Simulation summary

## bare Si(100), with buckled dimers (p(2×2)), Cl atom (in Cl2Ge; bonded to Ge, and to Si of the surface; one of 2 alike) of reacted GeCl4 (split into Cl2Ge (on Si) and 2 × Cl (on Si)), coverage 0.85 per nm²
r²SCAN ΔSCF on r²SCAN+rVV10 geometries results
remark: its lab check passed, but had no case like this; other products may be lower
core-level Cl 2p3/2 binding energy (from the vacuum level of the adsorbate-free surface, calibrated to one measured line): 204.56 eV

## a parallel bilayer of MoSe2 in AbA BcB stacking, sites lettered from the bottom, anions in capitals
rev-vdW-DF2 with spin-orbit coupling results
remark: not checked against measurements
splitting of the top two valence bands at K: 60 meV
mean electrostatic potential at the upper layer's atoms minus the lower's: -51.8 mV

## clean surface of InGaZnO<sub>4</sub> in the amorphous phase, C atom (bonded to 3 F and C; C-F 1.33 to 1.34 Å, C-C 1.55 Å) of intact adsorbed hexafluoroacetylacetone (enol), coverage 0.86 × 10¹⁴ cm⁻²
PBEsol ΔSCF on r²SCAN+rVV10 geometries results
remark: not checked against measurements; one small patch, and a learned potential made the glass; at best metastable, as a reacted form is lower; a bond of the surface opens
core-level C 1s binding-energy shift (relative to C bonded to 3 F and C in gaseous Hhfac, 1.34, 1.34, 1.34 and 1.52 Å from its heavy neighbours): -1.41 eV

## reactant complex of the gas-phase abstraction Ir(EtCp)(chd) + H → Ir(cyclo[C(CH2CH2)CHCHCHCH])(chd) + H2, doublet; chd: 1,3-cyclohexadiene
ωB97M-V//ωB97X-D3(BJ) results
remark: not checked against measurements
enthalpy at 298 K relative to the separated reactants: 0.9 kJ/mol

## gas-phase reaction AuCl(vtms) → AuCl + SiMe3(vinyl), vtms: vinyltrimethylsilane
a collision-limit estimate on PBE0-D3(BJ) results
remark: not checked against measurements
log10 of an upper bound on the high-pressure rate constant in s⁻¹ (200 °C): -5.7
log10 of an upper bound on the high-pressure rate constant in s⁻¹ (300 °C): -1.5
log10 of an upper bound on the high-pressure rate constant in s⁻¹ (400 °C): 1.4

## amorphous In-Ga-Zn-O (In:Ga:Zn = 3:1:2), In atom (neighbours O at 2.05, 2.06, 2.14, 2.14 and 2.20 Å; nearest metal In at 3.23 Å; 2.59 Å from the defect) at an O vacancy (charge +2; the missing O was bonded to 3 In; nearest metals In at 2.1 Å, In at 2.2 Å, In at 2.6 Å, In at 2.7 Å and Zn at 3.6 Å)
LAK on r²SCAN geometries results
remark: such values missed their lab check, which had only other elements; a learned potential made the glass
quadrupole coupling C_Q of ¹¹⁵In: 248 MHz
field-gradient asymmetry η: 0.17

## bond-breaking step that turns adsorbed CH<sub>2</sub>CH into adsorbed CH<sub>2</sub>C plus hydrogen adatom on Co/Si-terminated CoSi<sub>2</sub>(110)
optB88-vdW//rev-vdW-DF2 results
remark: not checked against measurements
reaction energy (each species adsorbed separately): 0.64 eV

## gas-phase reaction AlH3(NEtMe2) → AlH2(NEtMe2) + H
PBE0-D3(BJ) results
Al-H distance to the leaving ligand in the reactant: 1.605 Å
total Wiberg-Mayer bond order to the leaving ligand: 0.91
relaxed force constant of the bond that breaks: 190 N/m
Bader charge on the leaving ligand in the reactant: -0.76 e
electronic dissociation energy to unrelaxed fragments: 364 kJ/mol

## gas-phase reaction CH3CHCHCCH → CH3CHCCCH + H
PBE0-D3(BJ) results
remark: not checked against measurements
reaction enthalpy at 298 K: 400.5 kJ/mol
reaction entropy at 298 K and 1 bar: 131 J/(mol K)

## amorphous Ga-Zn-O with Ga:Zn = 1:5, Zn atom (bonded to 4 O; 2.78 Å from the defect) at interstitial H (charge -1; as H on metal; nearest metals Zn at 1.6 Å, Zn at 1.7 Å, Zn at 2.2 Å, Zn at 2.8 Å and Zn at 3.2 Å)
r2SCAN meta-GGA results
remark: not checked against measurements; a learned potential made the glass; usually not the lowest form at this charge; includes a lasting rearrangement of the glass; without the cell's charged background, about 0.2 eV higher per unit of positive charge; with the core hole its sign may differ
initial-state Zn 1s binding-energy shift (relative to its element's mean in the defect-free film): -0.21 eV
initial-state Zn 1s binding-energy shift (relative to the same atom without the defect): -0.48 eV

## thermal IrSi ALD on IrSi(011) (Si termination, b < a < c) with IrH(PF<sub>3</sub>)<sub>4</sub> precursor followed by SiH<sub>2</sub>Cl<sub>2</sub> co-reactant, doses: 10 Pa for 2 s then 100 Pa for 10 s, with 5 s purges
a mean-field microkinetic model on optB88-vdW//rev-vdW-DF2 (worse than guessing on published processes) results
remark: this model missed its lab check; growth from the precursor alone may be false; saturation is unsure, as dense layers rebuild the surface; no growth of IrSi, with solid IrP2 favoured; that may be false, as this functional puts deposition too far uphill
net Ir growth per cycle (100 °C): 0.00 atoms/nm²
net Si growth per cycle (100 °C): 0.00 atoms/nm²
net Ir growth per cycle (200 °C): 0.00 atoms/nm²
net Si growth per cycle (200 °C): 0.00 atoms/nm²

## B in place of Al paired with O in place of N at the 180° domain wall on (11-20) in wurtzite AlN, the armchair inversion boundary, charge +1, defect at (0.333, 0.667, 0) and (-0.333, 0.333, 0) of the non-polar parent's cell, one defect per 107 Å² of wall, wall moving held flat
HSE06 on r²SCAN+rVV10 geometries results
remark: not checked against measurements; uncorrected for its images' field, which can attract the wall
highest overall climb for the wall to pass the defect (easier direction): 2.676 eV
highest overall climb for the wall to pass the defect (harder direction): 2.904 eV

## Mo(110) with one atom added on the surface, reaction Mo(CO)2* + CO(g) → Mo(CO)3* at the added Mo atom (originally bonded to 4 Mo), cell area 1.75 nm²
rev-vdW-DF2//r²SCAN+rVV10 results
remark: not checked against measurements; a state may be metastable; a structure isn't fully relaxed
reaction energy of the ligand's uptake: -2.28 eV

## gaseous In(SiMe3)3
PBE0-D3(BJ) results
In-Si distance (centre to ligand): 2.600 Å
intrinsic atomic orbital charge on the central In: 0.10 e
Bader charge on the central In: 0.34 e

## ZB InAs, Pd substituting for In
r²SCAN+rVV10 with HSE06 band edges results
remark: a lower state may be missing; this method missed its lab check
only stable charge: 0.00 e

## rutile-based superlattice of TiO<sub>2</sub> and ZrO<sub>2</sub> layered parallel to the (100) plane, (m, n) = (3, 3) cation planes, stress σ = 0, SG P2, ideal rutile basis
PBEsol on r²SCAN+rVV10 geometries results
remark: this method missed its lab check
optical permittivity along a: 5.84
optical permittivity along b: 5.95
optical permittivity along c: 6.28

## amorphous In-Ga-Zn-O (In:Ga:Zn = 1:2:1), O atom (of those within 4 Å) whose 1s level changes most at interstitial H (charge -1)
r²SCAN ΔSCF results
remark: not checked against measurements; a learned potential made the glass; without the cell's charged background, about 0.2 eV higher per unit of positive charge; most sites include a lasting rearrangement of the glass; most sites probably have a lower form
core-level O 1s binding-energy shift (relative to its element's mean in the defect-free film, mean over 15 sites): -0.35 eV
core-level O 1s binding-energy shift (relative to its element's mean in the defect-free film, lowest of 15 sites): -0.85 eV
core-level O 1s binding-energy shift (relative to its element's mean in the defect-free film, highest of 15 sites): 0.31 eV

## tetragonal ZrNi<sub>2</sub>Al<sub>5</sub> in I4/mmm, crystal structure from r2SCAN
PBEsol + Boltzmann transport with a constant mean free path results
remark: the same calculation in r2SCAN missed its lab check; so anisotropic that a polycrystal's value can lie far from the mean
apparent carrier density from the size of the mean Hall coefficient at 295 K: 2.36 ×10²² cm⁻³
Hall mobility at 295 K per nm of mean free path: 1.59 cm²/(V s)

## aqueous cleavage of the Si-O bond of SiF2-O in the ring SiF2O(SiH2O)4 (a cluster model of SiO2) by water, associative pathway in pure water, 3 extra explicit H2O
ωB97M-V/SMD//B3LYP-D4 results
remark: this method missed its lab check; the change with temperature is unreliable
Gibbs energy barrier at 80 °C (largest rise from the reactants or any minimum reached first): 51.0 kJ/mol
log10 of the Eyring rate per bond in s⁻¹ (80 °C, in pure water): 5.3
Gibbs energy barrier at 160 °C (largest rise from the reactants or any minimum reached first): 65.5 kJ/mol
log10 of the Eyring rate per bond in s⁻¹ (160 °C, in pure water): 5.1

## hexagonal Hf<sub>5</sub>Sn<sub>3</sub> in P6<sub>3</sub>/mcm, crystal structure from r2SCAN
r²SCAN + Boltzmann transport with a constant mean free path results
remark: not checked against measurements
transverse orbital magnetoresistance Δρ/ρ (averaged over three axes, with field times mean free path at 100 T nm): 2.5 %
transverse orbital magnetoresistance Δρ/ρ (averaged over three axes, with field times mean free path at 1000 T nm): 48 %
longitudinal orbital magnetoresistance Δρ/ρ (averaged over three axes, with field times mean free path at 100 T nm): 1.0 %
longitudinal orbital magnetoresistance Δρ/ρ (averaged over three axes, with field times mean free path at 1000 T nm): 16 %

## SiCl3I adsorbed on Ni/Si-terminated NiSi(111)
detailed balance with unit sticking on optB88-vdW//rev-vdW-DF2 results
remark: the same calculation in rev-vdW-DF2 missed its lab check on binding energies
log10 of the desorption rate constant in s⁻¹ (200 °C): 10.2
log10 of the desorption rate constant in s⁻¹ (300 °C): 11.2
log10 of the desorption rate constant in s⁻¹ (400 °C): 11.9

## cubic NiAl in Pm-3m, pure shear stress on the (112) plane in the [-1-11] direction
DFT (PBEsol) results
remark: not checked against measurements
engineering shear strain at the peak stress: 38.5 %

## clean m-HfO<sub>2</sub>(001), surface O atom (bonded to W of the adsorbate; 2.8 Å above the adsorbate-free surface's top heavy atom) beside reacted WF6 (split into F5OW (with O from the slab, on Hf) and F (on Hf)), coverage 0.95 × 10¹⁴ cm⁻²
PBEsol ΔSCF on r²SCAN+rVV10 geometries results
remark: its lab check passed, but had no case like this; the surface is metastable, as it has a lower form; other products may be lower; less sure, as electrons probably drifted into a level that the hole pulls down
core-level O 1s binding energy (from the vacuum level of the adsorbate-free surface, calibrated to one measured line): 538.30 eV
core-level O 1s binding-energy shift (relative to the substrate's own line): 2.12 eV

## Y-substituted AlN in the zinc blende structure, with an Y cation site fraction of 16.7%, 0 GPa, Al<sub>40</sub>Y<sub>8</sub>N<sub>48</sub> quasirandom supercell, single configuration
DFT (PBEsol) results
remark: not checked against measurements
energy relative to the wurtzite phase: 76.6 meV per formula unit